We ran GGA-PBEsol on a two-dimensional (2D) nanosheet of ReSSe and found that its work function is 4.25 eV.
When a sheet of Nb2SeTe3 (+1.6% uniaxial strain along a shortest lattice vector) is calculated with LDA, the work function is 5.33 eV.
We ran GGA-PBE on a two-dimensional (2D) nanosheet of Y2C2IBr (uniaxial strain ε_xx = +1%, x ∥ shortest lattice vector) (remark: doubtful) and found that its work function is 4.52 eV.
When a two-dimensional (2D) nanosheet of ZrSnTe4 is calculated with GGA-PBEsol, the work function is 5.24 eV.
We ran GGA-PBEsol on a two-dimensional (2D) nanosheet of NbMoSe2Te2 (remark: doubtful) and found that its work function is 4.97 eV.
We ran LDA+SOC on a two-dimensional (2D) nanosheet of TaMoSeTe3 (ΔL/L_0 = +2% along the in-plane direction orthogonal to a shortest lattice vector, other dimensions clamped) (remark: doubtful) and found that its work function is 5.20 eV.
We ran r²SCAN on a two-dimensional (2D) nanosheet of TaWS2Se2 (remark: doubtful) and found that its work function is 5.86 eV.
When a two-dimensional (2D) nanosheet of VSn3S8 is calculated with GGA-PBE (remark: doubtful), the work function is 6.05 eV.
When a two-dimensional (2D) nanosheet of GeIn2S2Te2 is calculated with GGA-PBEsol (remark: doubtful), the work function is 5.39 eV.
We ran r²SCAN on a two-dimensional (2D) nanosheet of TaSnS3Se (biaxially strained in plane by +2%) (remark: doubtful) and found that its work function is 5.53 eV.
When a two-dimensional (2D) nanosheet of NbWS4 (biaxially strained in plane by +2.4%) is calculated with MS2, the work function is 6.10 eV.
When a sheet of W2TaS5Se is calculated with r2SCAN+rVV10 (remark: doubtful), the work function is 5.62 eV.
When a two-dimensional (2D) nanosheet of WS2 (tungsten disulfide) (uniaxial strain ε_xx = +6%, x ∥ shortest lattice vector) is calculated with rSCAN, the work function is 6.04 eV.
When a sheet of TiBr3 (+0.75% uniaxial strain along a shortest lattice vector) is calculated with GGA-PBE, the work function is 4.85 eV.
When a two-dimensional (2D) nanosheet of ZrSnSe4 is calculated with GGA-PBEsol, the work function is 5.93 eV.
We ran GGA-PBEsol on a two-dimensional (2D) nanosheet of VAsBr (biaxially strained in plane by +1%) (remark: doubtful) and found that its work function is 4.12 eV.